r2SCAN predicts that Sn2ZnCa4 [R-3m, #166] (remark: metallic, and in good metals electrons carry most of the heat) has a B/G of 1.33, a speed of sound (longitudinal) of 4.43 km/s, a transverse speed of sound of 2.71 km/s, a vm of 2.99 km/s, a Debye temperature of 285 K and a κ_min of 0.56 W/m·K.